{"formula": "ZrNb5C4", "sg": "#12", "xc": "DFT-r2SCAN", "mean Bader basin volume (Zr) [Å³]": 10.7, "mean Bader basin volume (Nb) [Å³]": 15.3, "mean Bader basin volume (C) [Å³]": 12.0}
{"formula": "Au3InSn2", "sg": "#139", "xc": "DFT-r2SCAN", "mean Bader basin volume (Au) [Å³]": 26.0, "mean Bader basin volume (In) [Å³]": 19.2, "mean Bader basin volume (Sn) [Å³]": 20.5}
{"formula": "BaP2", "sg": "#14", "xc": "r2SCAN+rVV10", "mean Bader basin volume (Ba) [Å³]": 27.1, "mean Bader basin volume (P) [Å³]": 26.4}
{"formula": "La(TeO3)Cl", "sg": "#62", "xc": "DFT-r2SCAN", "mean Bader basin volume (La) [Å³]": 19.3, "mean Bader basin volume (Te) [Å³]": 22.3, "mean Bader basin volume (Cl) [Å³]": 36.7, "mean Bader basin volume (O) [Å³]": 18.1}
{"formula": "Gd3NiAlS7", "sg": "#173", "xc": "DFT-r2SCAN", "mean Bader basin volume (Gd) [Å³]": 16.5, "mean Bader basin volume (Ni) [Å³]": 10.4, "mean Bader basin volume (Al) [Å³]": 4.9, "mean Bader basin volume (S) [Å³]": 26.3}
{"formula": "tetragonal Tb2Ge2O7", "xc": "DFT-r2SCAN", "mean Bader basin volume (Tb) [Å³]": 13.7, "mean Bader basin volume (Ge) [Å³]": 7.9, "mean Bader basin volume (O) [Å³]": 14.6}
{"formula": "Mo2Co", "sg": "#140", "xc": "DFT-r2SCAN", "mean Bader basin volume (Mo) [Å³]": 14.9, "mean Bader basin volume (Co) [Å³]": 11.9}
{"formula": "BiOTeSe2", "sg": "P4/nmm", "xc": "DFT-r2SCAN", "mean Bader basin volume (Bi) [Å³]": 19.8, "mean Bader basin volume (O) [Å³]": 12.7, "mean Bader basin volume (Te) [Å³]": 25.4, "mean Bader basin volume (Se) [Å³]": 28.7}